Simulation summary

Nb3Au [P4/nmm]; r2SCAN; bulk modulus: 182 GPa
(2 1 1)-oriented Rb8PdI6 surface [Pm-3m]; r2SCAN+rVV10; surface energy: 0.21 J/m²
BaNiO3 [Pnma]; r2SCAN+U; energy of formation: -1.88 eV per atom
Cu16Ta3Nb12WO48 [P2]; r2SCAN; bulk modulus: 54 GPa
Ca4Y2GeSe5 [C2/m]; r2SCAN; volume: 26.0 Å³ per atom
(0 0 1)-oriented Zn6O5F2 surface [I-4m2]; r2SCAN; ionization potential: 7.87 eV
Cs3SeS4 [C2/m]; r2SCAN+rVV10; volume: 36.3 Å³ per atom
Cu16Zn8GeSi8Te15S16 [P1]; r2SCANh; theoretical band gap: 0.55 eV
Mo3HSF23 [I4mm]; optB86b-vdW; volume: 17.7 Å³ per atom
(0001)-oriented CsHf2ZrTiN5 surface [R3m]; r2SCAN+rVV10; surface energy: 0.21 J/m²
Zr7C3Se6 [C2/m]; r2SCAN; density: 6.23 g/cm³; cohesive energy: 6.25 eV/atom; states at Fermi level: 0.259 per eV per atom
(0 0 1)-oriented Ba4InN2 surface [C2/m]; r2SCAN+rVV10 (remark: perhaps lowered by a distortion); surface energy: 0.36 J/m²